Computed values

Q: What does PET-MAD-S 1.6 (machine-learned potential) give for In10Rh2ZrCa (space group Pmmm, #47)?
A: The energy of formation is -0.45 eV/atom.

Q: What does LDA give for Ga2InSb3 (space group P3m1, #156)?
A: The energy of formation is -0.12 eV/atom.